crystal, symmetry, case, theory, remark, result
cubic ZrNbMn4, #216, -, PBEsol+DMFT, -, largest long-lived d-shell local moment in the paramagnetic state 0.790 μ_B; highest instantaneous on-site magnetic moment of the d electrons 2.163 μ_B
Ru3Rh3Co, R3m, -, PBEsol+DMFT, -, largest long-lived d-shell local moment in the paramagnetic state 0.952 μ_B; highest instantaneous on-site magnetic moment of the d electrons 1.714 μ_B; m*/m_band 1.611
CaMn7O12, Im-3, -, PBEsol+DMFT, not the ground state, largest long-lived d-shell local moment in the paramagnetic state 3.956 μ_B; highest instantaneous on-site magnetic moment of the d electrons 4.037 μ_B
monoclinic CrRh2Te4, #12, -, PBEsol+DMFT, -, largest long-lived d-shell local moment in the paramagnetic state 3.502 μ_B; highest instantaneous on-site magnetic moment of the d electrons 3.719 μ_B
cubic Mo6CoRh, #200, -, PBEsol+DMFT, -, largest long-lived d-shell local moment in the paramagnetic state 0.634 μ_B; highest instantaneous on-site magnetic moment of the d electrons 1.774 μ_B; m*/m_band 1.349
tetragonal Fe6Pt2PdNi, #99, "Ga_Pt center (site 2 of 2), 25% Ga-doped", PBEsol+DMFT, -, largest long-lived d-shell local moment in the paramagnetic state 2.607 μ_B; highest instantaneous on-site magnetic moment of the d electrons 2.799 μ_B
CrFe2GaC, P4/mmm, "neutral Fe-on-Cr antisite, 30-atom cell", PBEsol+DMFT, -, largest long-lived d-shell local moment in the paramagnetic state 1.461 μ_B; highest instantaneous on-site magnetic moment of the d electrons 2.420 μ_B
tetragonal ScFe4As2, #136, "(100) surface, film thickness 10.4 Å", PBEsol+DMFT, -, largest long-lived d-shell local moment in the paramagnetic state 2.289 μ_B; highest instantaneous on-site magnetic moment of the d electrons 2.598 μ_B
orthorhombic WMo2VSe8, #25, "Va_Se (q = 0) center (next to 2 Mo and 1 V), supercell of 24 atoms", PBEsol+DMFT, -, largest long-lived d-shell local moment in the paramagnetic state 0.773 μ_B; highest instantaneous on-site magnetic moment of the d electrons 1.999 μ_B
orthorhombic Ru3Co3Cu2, #25, -, PBEsol+DMFT, -, largest long-lived d-shell local moment in the paramagnetic state 0.817 μ_B; highest instantaneous on-site magnetic moment of the d electrons 1.627 μ_B; m*/m_band 1.838
tau-manganese aluminum, #123, "Ga_Al center, substitution level 1/16", PBEsol+DMFT, -, largest long-lived d-shell local moment in the paramagnetic state 2.507 μ_B; highest instantaneous on-site magnetic moment of the d electrons 2.930 μ_B
B2 CoGa, Pm-3m, "Sn substituting for Co, 1 in 16", PBEsol+DMFT, -, largest long-lived d-shell local moment in the paramagnetic state 0.320 μ_B; highest instantaneous on-site magnetic moment of the d electrons 1.404 μ_B
tetragonal ErV2Ga4, #139, "(101) surface, film thickness 4.0 Å", PBEsol+DMFT, -, largest long-lived d-shell local moment in the paramagnetic state 0.356 μ_B; highest instantaneous on-site magnetic moment of the d electrons 1.851 μ_B; m*/m_band 1.186
Cr4Fe, C2/m, "(010) surface, 8.0 Å film", PBEsol+DMFT, -, largest long-lived d-shell local moment in the paramagnetic state 1.427 μ_B; highest instantaneous on-site magnetic moment of the d electrons 2.227 μ_B; m*/m_band 2.111
tetragonal Fe5CoPd2Ni2, #123, -, PBEsol+DMFT, -, largest long-lived d-shell local moment in the paramagnetic state 2.595 μ_B; highest instantaneous on-site magnetic moment of the d electrons 2.792 μ_B
trigonal KNiIrCl6, #149, "H_i (q = 0) center, supercell of 27 atoms", PBEsol+DMFT, -, largest long-lived d-shell local moment in the paramagnetic state 1.887 μ_B; highest instantaneous on-site magnetic moment of the d electrons 1.919 μ_B
monoclinic Zr2TiVTe8, #12, -, PBEsol+DMFT, -, largest long-lived d-shell local moment in the paramagnetic state 1.852 μ_B; highest instantaneous on-site magnetic moment of the d electrons 2.446 μ_B; m*/m_band 2.612
NbIr, P4/mmm, -, PBEsol+DMFT, -, largest long-lived d-shell local moment in the paramagnetic state 0.103 μ_B; highest instantaneous on-site magnetic moment of the d electrons 1.714 μ_B; m*/m_band 1.073
hexagonal molybdenum phosphide, -, -, PBEsol+DMFT, -, largest long-lived d-shell local moment in the paramagnetic state 0.042 μ_B; highest instantaneous on-site magnetic moment of the d electrons 1.721 μ_B
rhombohedral Hf2MoFe3, #166, "Mo_Hf (q = 0) center, supercell of 24 atoms", PBEsol+DMFT, not the ground state, largest long-lived d-shell local moment in the paramagnetic state 0.878 μ_B; highest instantaneous on-site magnetic moment of the d electrons 2.013 μ_B
trigonal Ta2Mo2S5Se3, #156, "Va_Se (q = 0) center (site 2 of 3), supercell of 48 atoms", PBEsol+DMFT, -, largest long-lived d-shell local moment in the paramagnetic state 0.055 μ_B; highest instantaneous on-site magnetic moment of the d electrons 1.786 μ_B
double perovskite MgLa2RhO6, -, "(010) surface, film thickness 11.2 Å", PBEsol+DMFT, -, largest long-lived d-shell local moment in the paramagnetic state 0.773 μ_B; highest instantaneous on-site magnetic moment of the d electrons 1.394 μ_B
monoclinic Ti2NbMoSe8, #8, "Va_Se (q = 0) center (site 6 of 8), supercell of 24 atoms", PBEsol+DMFT, -, largest long-lived d-shell local moment in the paramagnetic state 0.332 μ_B; highest instantaneous on-site magnetic moment of the d electrons 1.848 μ_B
B2 TiRu, -, -, PBEsol+DMFT, -, largest long-lived d-shell local moment in the paramagnetic state 0.052 μ_B; highest instantaneous on-site magnetic moment of the d electrons 1.556 μ_B
orthorhombic Fe7Co, #69, -, PBEsol+DMFT, -, largest long-lived d-shell local moment in the paramagnetic state 0.757 μ_B; highest instantaneous on-site magnetic moment of the d electrons 1.969 μ_B
Ti3GaO, Cmcm, -, PBEsol+DMFT, -, largest long-lived d-shell local moment in the paramagnetic state 0.182 μ_B; highest instantaneous on-site magnetic moment of the d electrons 1.614 μ_B; m*/m_band 1.250
hexagonal ScMn6Sn6, #191, "Ge_Sn center (site 3 of 3), substitution level 1/18", PBEsol+DMFT, -, largest long-lived d-shell local moment in the paramagnetic state 2.313 μ_B; highest instantaneous on-site magnetic moment of the d electrons 2.846 μ_B
SrVNiAs2, I-4m2, -, PBEsol+DMFT, -, largest long-lived d-shell local moment in the paramagnetic state 1.009 μ_B; highest instantaneous on-site magnetic moment of the d electrons 2.131 μ_B
BiNiF6, R-3, "Cd substituting for Ni, 1 in 4", PBEsol+DMFT, -, largest long-lived d-shell local moment in the paramagnetic state 1.634 μ_B; highest instantaneous on-site magnetic moment of the d electrons 1.768 μ_B
orthorhombic Ti3Cr2N5, #71, -, PBEsol+DMFT, -, largest long-lived d-shell local moment in the paramagnetic state 2.138 μ_B; highest instantaneous on-site magnetic moment of the d electrons 2.615 μ_B
monoclinic Mn2SCl2, #12, "S_Mn (q = 0) center, supercell of 30 atoms", PBEsol+DMFT, -, largest long-lived d-shell local moment in the paramagnetic state 4.824 μ_B; highest instantaneous on-site magnetic moment of the d electrons 4.841 μ_B
orthorhombic Ca4CoNi3O4, #69, -, PBEsol+DMFT, -, largest long-lived d-shell local moment in the paramagnetic state 1.151 μ_B; highest instantaneous on-site magnetic moment of the d electrons 1.472 μ_B